Calculated properties

tin dioxide in C2/m, No. 12; PBEsol+D3 (remark: doubtful: it includes the strain energy of another functional's geometry); E_f: -1.8 eV atom⁻¹; vs experiment: SnO2 (tetragonal, P42/mnm): formation enthalpy = -2.006 eV/atom (298 K)